{"formula": "Sn6GeSi5", "sg": "P3m1", "xc": "LDA", "remark": "doubtful: it includes the strain energy of another functional's geometry", "formation energy [eV/atom]": 0.1}
{"formula": "monoclinic Mg₃Pb₃Cu₄In₄", "sg": "Cm, monoclinic", "case": "Cm-ordered, unlike-pair fraction 38%", "xc": "optPBE-vdW", "density of states within about 0.4 eV of the Fermi energy [states/eV per atom]": 0.357}
{"formula": "tetragonal CO₂", "sg": "P4₂/mnm, tetragonal", "case": "under 2 GPa pressure", "xc": "mBEEF", "remark": "doubtful", "orientationally averaged effective hole mass (harmonic average) [m0]": 2.680}
{"formula": "MoMnFeZn", "sg": "F-43m", "case": "-3% biaxial strain in the (001) plane", "xc": "CHGNet 0.3.0 (machine-learned potential)", "mean atomic volume [Å³/atom]": 13}
{"formula": "monoclinic Ga₃S₄", "sg": "C2/m, monoclinic", "xc": "r2SCAN", "density of states within about 0.2 eV of the Fermi energy [states/eV per atom]": 0.162}
{"formula": "C27H22N2O", "sg": "P-1", "case": "at 3 GPa", "xc": "HSE06+D3(BJ)", "computed VBM–CBM gap [eV]": 2.5}
{"formula": "tetragonal Ti₂FeIrCo₂Al₂", "sg": "P4̄m2, tetragonal", "xc": "WC", "computed VBM–CBM gap [eV]": 0.0}
{"formula": "monoclinic Sr₂AgCd", "sg": "P2₁/m, monoclinic", "xc": "WC", "formation energy [eV/atom]": -0.3}
{"formula": "trigonal Hf₃STe₅", "sg": "P3m1, trigonal", "xc": "LDA", "density of states within about 0.2 eV of the Fermi energy [states/eV per atom]": 0.269}
{"formula": "Hf2SnS4Se2", "sg": "P3m1", "xc": "r2SCANh", "computed VBM–CBM gap [eV]": 1.4}
{"formula": "trigonal SrPbTeO₆", "sg": "P312, trigonal", "xc": "TASK", "orientationally averaged effective hole mass (harmonic average) [m0]": 4.813}
{"formula": "tetragonal FeRhCo₂", "sg": "P4/mmm, tetragonal", "xc": "PET-OMat-S (machine-learned potential)", "remark": "without LO-TO splitting", "highest phonon wavenumber at q = 0 (without LO–TO splitting) [cm⁻¹]": 251}
{"formula": "trigonal SiC", "sg": "P3m1, trigonal", "case": "-2% axial strain in the [11̄00] direction", "experiment": "unstrained SiC (cubic, F-43m): smallest direct gap = 6.0 eV (300 K)", "xc": "LDA", "computed min. direct gap [eV]": 2.755}
{"formula": "monoclinic Cs₂UO₂Cl₄", "sg": "C2/m, monoclinic", "case": "under biaxial strain of +1.5% in the (001) plane", "xc": "PBEsol", "strain energy per atom [meV/atom]": 0.837, "average in-plane stress (tensile positive) [GPa]": 0.306}
{"formula": "rhombohedral LiIrSi₂O₆", "sg": "R3, rhombohedral", "xc": "SOGGA", "remark": "doubtful", "orientationally averaged effective hole mass (harmonic average) [m0]": 3.701}
{"formula": "monoclinic KLiZn₃O₄", "sg": "Cm, monoclinic", "xc": "r2SCAN", "mean atomic volume [Å³/atom]": 12}